Calculated properties

Crystal & Symmetry & Case & Functional & Remark & Result \\
\hline
ordered Hf0.5Zr0.5O2 & No. 7 & carbon-silicon pair (C_O–Si_Hf), polar orthorhombic phase, Hf and Zr in alternate (001) planes, charge +2, on the O site with 2 Hf at 2.12 to 2.24 Å and 2 Zr at 2.15 to 2.26 Å, atom: C with 2 O at 1.45 to 1.50 Å, 1 Si at 1.87 Å and 2 Zr at 2.43 to 2.82 Å, part of the defect & r²SCAN & - & C Bader charge q (ground state) -0.14 e \\
a-SiO2 (normal density, bond-switching model) & - & reaction Si-O + H2 → Si-H + H-O of one molecule with one Si-O bond, single typical site: bond length 1.6 Å, Si under attack with 4 O neighbors, departing O with 2 Si neighbors and a bond angle of 147° & PBE0-D3(BJ) on r2SCAN+rVV10 geometries & barely checked against measurements; the glass is a bond-switching model; probably about 0.2 eV too low, to judge by coupled cluster on molecules & energy of the transition state with respect to the separated reactants (free molecule and glass) 2.81 eV; activation energy Ea from the lowest-energy pre-reaction state at the bond 2.95 eV \\
the aqueous oxidation of the Ge-Si bond of Ge(SiH3)2(OH)-SiH3 (a cluster model of SiGe) by H2O2 & - & 3 further explicit waters, etchant at 1 mol/L, multistep oxidation & PBE0-D3(BJ)/SMD//B3LYP-D4 & this method missed its lab check; no saddle was found, so a constrained structure stands in for it & ΔG‡ for Ge-Si bond cleavage via TS3 measured from the separated reactants at 25 °C 66.9 kJ mol⁻¹ \\
amorphous In-Ga-Zn oxide (In:Ga:Zn = 4:1:1) & - & O atom (neighbours Zn at 1.95 Å (which has 4 O), Zn at 1.99 Å (5 O), Zn at 2.13 Å (4 O), In at 2.14 Å (3 O); 3.32 Å from the defect) at an O vacancy with one H 4.2 Å away (charge 0; as H on metal; the missing O was bonded to 1 In and 2 Ga; the metals nearest to the vacant site are In at 1.9 Å, Zn at 2.0 Å, In at 2.4 Å, In at 2.5 Å and Ga at 3.4 Å) & LAK on r2SCAN geometries & not checked against measurements; a learned potential made the glass; the structure isn't a minimum in HSE06; this form is never the stable one in HSE06 & isotropic ¹⁷O hyperfine constant a_iso -33.2 MHz; smallest-magnitude principal component of the oxygen-17 hyperfine interaction -22.4 MHz; ¹⁷O hyperfine tensor eigenvalue of second-largest magnitude -22.6 MHz; principal value of A(¹⁷O) with the largest magnitude -54.5 MHz \\
hexagonal La2O3(0001) hydroxylated to 10.0 OH groups/nm² & - & C atom (in C6H17HfN2O; bonded to 2 H, N and C; one of 2 alike) of the adsorbed product of the step O-Hf(NEtMe)3* + H2O → O-Hf(NEtMe)2(OH)* + HNEtMe (earlier: Hf(NEtMe)4 binds at O-H and loses NEtMe as HNEtMe), adsorption density 0.83 nm⁻² & r2SCAN ΔSCF on r2SCAN+rVV10 geometries & not checked against measurements; one of several forms of this termination; the surface is metastable, as it has a lower form; the product may have lower forms & initial-state contribution to the C 1s core-level shift relative to C bonded to 2 H, N and C in gaseous Hf(NEtMe)4 -0.71 eV \\
clean (0001)-oriented α-Al2O3 surface & - & Cl atom (in Cl5W; bonded to W, and to Al of the surface; Cl-W 2.87 Å, Cl-surface Al 2.23 Å) of reacted WCl6 (split into Cl5OW (with O from the slab, on Al) and Cl (on Al)), adsorption density 0.73 nm⁻² & HSE06 ΔSCF on r2SCAN+rVV10 geometries & not checked against measurements; other products may be lower & Cl 2p3/2 binding energy minus that of Cl bonded to W in gaseous WCl6 -1.88 eV \\
aluminum nitride (AlN) & - & oxygen-zirconium pair (O_N–Zr_Al), charge +1, spin 1/2, about Cs symmetry, nucleus: N with 3 Al at 1.87 to 1.88 Å and 1 Zr at 2.21 Å, 2.21 Å from the atom with the most spin & HSE & - & l = 1 component of the spin population in the atom's PAW sphere 0.008 electrons \\
Mo36Si24O40 as a non-crystalline solid & - & quenched from the melt & GGA-PBEsol & its elements have begun to separate, so it may depend on the cell's size; a learned potential made the glass & Si-to-closest-Si separation (typ.) 2.92 Å; Si-to-closest-Mo separation (typ.) 2.59 Å; Si-to-closest-O separation (typ.) 1.64 Å; Mo-to-closest-Mo separation (typ.) 2.53 Å; Mo-to-closest-O separation (typ.) 2.12 Å; O-to-closest-O separation (typ.) 2.57 Å \\
V_N near the SiO2/GaN(1-100) interface & - & 6.2 Å into the GaN from interface 1, total charge +1, reaction: the N vacancy + H2 → 2 H on its cations & r²SCAN & one path at one site in one model; not checked against measurements & reverse barrier 1.97 eV \\
amorphous oxide of In and Ga in the atomic ratio 1:2 & - & O atom (bonded to 3 Ga; 3.37 Å from the defect) at interstitial H (charge +1; as a hydroxyl; nearest metals Ga at 2.4 Å, Ga at 2.4 Å, Ga at 3.0 Å, Ga at 3.1 Å and In at 3.4 Å) & LAK on r2SCAN geometries & such values missed their lab check; a learned potential made the glass & nuclear quadrupole coupling constant C_Q of ¹⁷O 6.01 MHz \\
silicon (Si) & - & bismuth-carbon pair (Bi_Si–C_Si), most stable configuration of each charge state & DD-r2SCAN & - & relaxation volume in charge state -1 with the Fermi level at the valence band maximum -6.3 Å3; defect relaxation volume in charge state -1 at EF = E_CBM -3.6 Å3; rate of change of the formation energy with equibiaxial tensile strain in (001), charge -1, Fermi level at the top of the valence band 49 meV/%; dE_f/dε for uniaxial stress ∥ [110] (ε > 0 in tension, q = -1, EF = E_VBM, min. over orientations) -41 meV/%; upper limit over orientations of the formation energy vs. tensile strain slope, uniaxial stress along [110], charge -1, Fermi energy at the valence band edge 87 meV/% \\
Ir(CH2CHCH2)(CO)3 on Ir(111) with 5.6 preadsorbed NH per nm² & - & 1.61 nm² surface supercell & r2SCAN+rVV10//rev-vdW-DF2 & the same calculation in rev-vdW-DF2 missed its lab check on clean surfaces; a bond is so stretched that an adsorbate may be little more than its pieces; a ligand is bound by another atom than usual; the layer rearranges into a higher form than its reference, and a lower one may exist; an adsorbed state may be short-lived; the layer has a lower arrangement that the search missed; the search may have missed a lower arrangement of the layer & adsorption energy E_ads (negative = bound) -3.52 eV \\
Bi-substituted Si3Ge (P-4m2, 0.521% of Si atoms replaced, dopant density 1.9×10²⁰ cm⁻³) & - & ordered alloy, neutral dopants (periodic supercell), site neighbored by 2 Si and 2 Ge, pristine r2SCAN lattice, site symmetry mm2, spin-orbit coupling excluded & LAK on r2SCAN geometries & not checked against measurements; another form is close in energy, and other methods may prefer it & Fermi level position above the conduction band edge of the undoped host in the rigid-band approximation (RBA) at the same electron count 0.202 eV; g(EF) of the undoped host in the rigid-band model at equal electron concentration 2.4e+21 per eV per cm³ \\
4H-SiC & P63mc & C on Si's site next to vanadium (V, which isn't a vacancy) on Si's site, 4H polytype, charge 0, C1 symmetry, local vibrational mode: the 6th highest of 6, mostly of atoms other than the defect's C, in a phonon gap & r²SCAN & its lab check passed, but had no case like this & harmonic vibrational frequency 678 cm^-1; ω_harm (¹²C → ¹³C at the defect's C) 677 cm^-1 \\
aqueous [Cr(C10H12N2O8)]⁻ & - & distorted octahedral, quartet, ligand bound by 2 amine N and 4 carboxyl O; ligand, in any protonation state: ethylenediaminetetraacetate & ωB97M-V/SMD//B3LYP-D4 with no outer waters & - & HOMO eigenvalue -9.819 eV; ε_LUMO (orbital may be diffuse) 0.844 eV; Gibbs energy of solvation in a continuum solvent -329.6 kJ mol⁻¹; μ (center-of-mass origin) 19.99 D \\
gas-phase dissociation S(OiPr)2 → S(OiPr) + OiPr & - & - & B2GP-PLYP-D3(BJ)//ωB97X-D3(BJ) & not checked against measurements & energy required to break the bond at T = 0 K 2.72 eV \\
MeOH adsorbed on hydroxylated monoclinic ZrO2(001), with 7.5 bridging OH per nm² & - & coverage 0.93 per nm², intact & rev-vdW-DF2//r2SCAN+rVV10 & not checked against measurements & adsorption energy (negative if bound) -0.94 eV \\
reaction AlH2(Cp)* → AlH(Cp)* + H* on Al-terminated NiAl(100) & - & - & rev-vdW-DF2 & this method missed its lab check; an adsorbate's ring lies on the surface, and has nearly left its metal & activation barrier relative to the adsorbed reactant 0.67 eV \\
beta-gallium oxide & - & nitrogen-vacancy pair (N_O–V_O), O sites: CN = 4 to Ga, d_avg = 2.01 Å, and CN = 3 to Ga, d_avg = 1.87 Å, M = 0 μB (q = +3), 1 μB (q = +2) & HISS & the pair isn't bound at some charges & mass-weighted lattice relaxation ΔQ between the +3 and +2 charge states 4.47 amu^½ Å; largest atom displacement on changing charge state, +3/+2 0.59 Å \\
am-HfO2 with a surface F concentration of 6.7 at./nm² & - & O atom (bonded to O and 2 Hf of the surface) of adsorbed atomic O, adsorption density 0.84 nm⁻² & HSE06 ΔSCF on r2SCAN+rVV10 geometries & its lab check passed, but had no case like this; one small patch, and a learned potential made the glass; the surface is metastable, as it has a lower form; a bond of the surface opens; less sure, as electrons probably drifted into a level that the hole pulls down & EB(O 1s) (adsorbate-free surface E_vac = 0, calibrated to one experimental line) 537.80 eV; O 1s binding energy shift relative to the substrate peak 2.17 eV \\
interstitial F near the a-HfO2/a-InGaZn4O7 interface & - & 1.9 Å into the amorphous HfO2 from interface 1, bonded to 3 Hf at charge +1, bonded to 4 Hf at charge -1, Fermi level at the VBM of amorphous InGaZn4O7, against F2 molecules & HSE & one site in one model; not checked against measurements & E_form(q = -1) -0.34 eV \\
an O vacancy near the interface of amorphous Al2O3 on bixbyite In2O3(001) & - & 0.1 Å into the bixbyite In2O3 from interface 2, at a site bonded to 1 Al + 2 In & HISS & one site in one model; the same calculation in HSE06 missed its lab check & E(+2/0) − EV in bixbyite In2O3 3.29 eV \\
beta-silicon nitride & - & substitutional calcium impurity at the silicon site (Ca_Si), charge state -2 & PBEsol (partly with r2SCAN force constants) + T-matrix & not checked against measurements; the defect's scattering is probably a little low; a charged defect's resonance can depend on the cell's size; this method makes the pure crystal's conductivity far too high & lowest resonant phonon-scattering frequency, sharp or broad, from the scattering phase shifts 3.1 THz \\
Rh(CH2CHCH2)3 on the (211) surface of rhodium precovered with 11.2 hydrogen atoms per nm² & - & 1.78 nm² surface supercell & rev-vdW-DF2 & - & shortest Rh(adsorbate)–Rh(surface) bond length 2.61 Å; nearest surface Rh distance from adsorbate C 2.15 Å; nearest surface Rh distance from adsorbate H 2.00 Å; d_max(Rh-C) within the adsorbate 2.18 Å; length of the longest C-C bond within the adsorbed species 1.48 Å \\